First-principles data

* (100)-oriented Mg3Au2Zn2 surface (Cmmm, No. 65), 10.1 Å film: DFT (LDA) (remark: doubtful) density of states within about 0.2 eV of the Fermi energy 0.330 states/eV per atom
* Mo2Al (P-3m1, No. 164): DFT-HSE06 density of states within about 0.2 eV of the Fermi energy 0.379 states/eV per atom, average Fermi velocity 7.307 10⁵ m/s
* (100)-oriented UCuBi2 surface (P4/nmm, No. 129), 4.5 Å film: r²SCAN+SOC (remark: not the ground state) density of states within about 0.2 eV of the Fermi energy 0.390 states/eV per atom, maximum spin magnetic moment on a single atom 2.660 μ_B, max. abs. orbital moment on a single atom 1.314 μ_B
* (001)-oriented BaPd4B surface (Pnma, No. 62), 6.0 Å film: v2-sregTM density of states within about 0.2 eV of the Fermi energy 0.336 states/eV per atom